First-principles data

crystal, symmetry, case, theory, remark, result
monoclinic ScHf2ZrN4, #10, "O on the N site (ON) (next to 3 Hf, 1 Sc and 2 Zr), sublattice concentration 1/16", r2SCAN+D3(BJ)-ATM, -, ΔE_sub -1.29 eV
tetragonal Nb2TiMoC4, #119, "Fe on the Mo site (FeMo), sublattice concentration 1/4", DFT-HSE06, -, N(E) within ~0.4 eV of EF 0.293 states/eV per atom; spin polarization near EF -5.59 %; total spin magnetic moment of the cell 5.123 Bohr magnetons; largest atomic spin magnetic moment 3.749 Bohr magnetons
tetragonal RbScF2Cl2, #123, -, DFT-HSE06, -, calculated E_gap 6.08 eV
theta-TaN, P-6m2, "K substituting for Ta, 1 in 18", DFT-HSE06, -, ΔE_sub 8.49 eV
(110)-oriented tetragonal Fe4Al3Si surface, #123, 4.0 Å thick layer, DFT-PBEsol, -, workfunction 4.55 eV
monoclinic SnGe2SeTe2, #8, -, DFT-PBEsol, -, a-axis length 18.28 angstrom; cell parameter along the b axis 4.169 angstrom; c 4.231 angstrom; calculated density 6.306 g/cm^3; mean nearest-neighbour (NN) spacing 2.794 angstrom; conventional unit-cell parameter β 102.3 deg
Zr2Ti3Ge4, P21/c, "(010) surface, 3.4 Å film", DFT (LDA), doubtful: it includes the strain energy of another functional's geometry, E_surf 2.35 J m⁻²
(100)-oriented monoclinic Ba2PtPd surface, #11, 11.4 Å thick layer, DFT-PBEsol, -, workfunction 2.67 eV
cubic Ca3Cu4Ga4, #217, -, DFT-r2SCAN, -, N(E) within ~0.4 eV of EF 0.418 states/eV per atom
monoclinic AgOF, #12, -, r2SCAN+D3(BJ), -, N(E) within ~0.2 eV of EF 0.717 states/eV per atom
monoclinic Pt2Ni3CuAl6, #8, "Co on the Pt site (CoPt) (next to 8 Al, 1 Cu, 4 Ni and 1 Pt), sublattice concentration 1/6", HISS, -, N(E) within ~0.4 eV of EF 0.231 states/eV per atom
tetragonal Ba2Au3Sn4Bi, #115, "neutral Ba vacancy (VBa), 30-atom cell, μi = μi(pure element)", PET-OMAD-S (machine-learned potential), -, energy of formation 1.87 eV
cubic Ca2AgIn, #225, -, MACE-MPA-0 (machine-learned potential), -, cell volume per atom 27.9 Å³/atom
monoclinic Y2CuS, #11, -, TM, -, N(E) within ~0.4 eV of EF 0.580 states/eV per atom
zircon ScVO4, -, "La on the vanadium site (La_V), La doping level: 12.5%", DFT-r2SCAN, -, a-axis length 6.777 angstrom; c 6.304 angstrom; mean distance between the dopant and its 4 nearest neighbours 2.122 angstrom; relative change in volume per atom 2.956 %
monoclinic In3Al5P6Sb2, #8, "neutral Cu interstitial (Cu_i), 48-atom cell, μi = μi(pure element)", DFT-PBEsol, doubtful: a label or description may not fit the structure that was computed, energy of formation 0.66 eV
(100)-oriented orthorhombic Ti2Co3Al surface, #65, 8.2 Å thick layer, r2SCAN+rVV10, doubtful, magnetization M 0.23 μB per atom
Ni2CuAl, I-4m2, -, DFT-r2SCAN, -, N(E) within ~0.2 eV of EF 0.488 states/eV per atom; avg. Fermi velocity vF 5.014 10⁵ m/s
tetragonal Ba3PbTi2Nb2O12, #107, -, DFT-r2SCAN, -, cell volume per atom 13.2 Å³/atom
rhombohedral Zn6InGa8, #148, -, DFT-r2SCAN, -, N(E) within ~0.4 eV of EF 0.311 states/eV per atom
monoclinic Cd2Zn2Se3Te, #8, "Br on the Se site (BrSe) (site 1 of 6), sublattice concentration 1/12", DFT-HSE06, -, calculated width of the largest electronic gap close to EF 1.404 eV; calculated highest occupied to lowest unoccupied eigenvalue gap 0.000 eV
LaCoAs2, I4/mmm, "neutral As vacancy (4-fold site), 32-atom cell, from the pure elements", DFT-PBEsol, doubtful: it relaxed to a cell whose proportions differ from the given one's by over 8%, energy of formation 3.97 eV
ferroelectric LiNbO3, -, "Al on the Li site (AlLi), sublattice concentration 1/8", DFT-PBEsol, doubtful: the cell isn't fully relaxed, total spin magnetic moment of the cell 0.002 Bohr magnetons; largest atomic spin magnetic moment 0.000 Bohr magnetons
(11-20)-oriented rhombohedral Sr2AsCl surface, #166, 8.9 Å thick layer, DFT-HSE06, -, E_surf 0.66 J m⁻²
orthorhombic ScIn2AlN4, #38, "Zr on the Sc site (ZrSc), sublattice concentration 1/4", DFT-PBEsol, -, calculated width of the largest electronic gap close to EF 1.199 eV; calculated highest occupied to lowest unoccupied eigenvalue gap 0.000 eV
Sn7ZnO8, Amm2, "neutral Sn vacancy (site 1 of 5), 32-atom cell, from the pure elements", HSE06+D3(BJ), doubtful: it includes the strain energy of another functional's geometry, energy of formation 2.61 eV
(001)-oriented orthorhombic Ta6RhPt5 surface, #71, 17.8 Å thick layer, r2SCAN+SOC, -, workfunction 4.52 eV
rhombohedral Ta5NbN3, #146, -, SCAN+rVV10, -, N(E) within ~0.4 eV of EF 0.409 states/eV per atom
orthorhombic Ta6W5Co, #71, -, PET-OMat-S (machine-learned potential), -, cell volume per atom 16.7 Å³/atom
(100)-oriented orthorhombic MgHg2Te3 surface, #44, 9.2 Å thick layer, HSEsol, -, IP 5.72 eV
monoclinic InGaAl2B2Sb6, #5, -, PET-OMAD-S (machine-learned potential), -, formation energy per atom 0.20 eV atom⁻¹
BaMg2Ag2Ga2, R-3m, "(10-11) surface, 11.6 Å film", optPBE-vdW, doubtful: it includes the strain energy of another functional's geometry, E_surf 0.90 J m⁻²